First-principles data

According to r²SCAN, Nb6C5 (P3112) has a mass per unit volume of 7.62 g/cc, an energy relative to competing phases of -21 meV atom⁻¹, an E_coh of 7.67 eV/atom and a density of states at the Fermi level of 0.32 per eV per atom.
At the r2SCAN+D4 level, orthorhombic SbBr3 (Pnma) shows a highest ¹²¹Sb NQR frequency of 83.0 MHz.
At the r²SCAN level, cubic AlGa2NaF6 (Fm-3m) shows an average volume per atom of 13.3 Å3/atom.
At the r²SCAN level, rhombohedral Y2SiBr (R-3m) shows a magnetic moment per atom of 0.00 μ_B/atom.
At the derived from G0W0 from r2SCAN level, β-GaSe (P63/mmc) (start: r²SCAN) shows a calculated G0W0 bandgap mismatch relative to a target of 2.3 eV of 0.14 eV.
According to r²SCAN, hexagonal SnSc2C (P6_3/mmc) has a magnetic moment per atom of 0.00 μ_B/atom.
According to r²SCAN, scheelite-type KIO4 has a mass per unit volume of 3.71 g/cc and an E_coh of 3.00 eV/atom. In experiments on it, the density is 3.62 g/cm³.
According to DD-r2SCANH with spin-orbit coupling, tetragonal Zn2SbI (P-4m2) has a calculated E_gap of 2.08 eV.